Task: estimate the r²SCAN result for AlFeTi (Pnma, orthorhombic).
Answer: volume 14.6 Å³/atom

Q: What does r²SCAN give for Ga₃NbB₂ (P3m1, trigonal)?
A: The theoretical band gap is 0.00 eV.

Task: estimate the r²SCAN result for Ti₂Cu₂O₅ (P2, monoclinic).
Answer: energy of formation -2.35 eV/atom

Q: What does r2SCAN+rVV10 give for BeCd₂Te₃ (Cmc2₁, orthorhombic)?
A: The energy of formation is -0.48 eV/atom.